* Ta₂O₅ (ditantalum pentoxide) (space group Pmmn), (010) surface, t_film = 6.6 Å: GGA-PBE electron affinity 3.69 eV; vs expt.: Ta2O5 (phase not stated): electron affinity 3.2 eV